Calculated properties

Q: What does HSE give for Cr2Mn3V4 (No. 164)?
A: The computed band gap is 0.0 eV.

Task: estimate the GGA-PBEsol result for the (11-20) surface of Y2PdSe (R-3m) (5.9 Å film).
Answer: density of states within about 0.2 eV of the Fermi level 0.617 states/eV per atom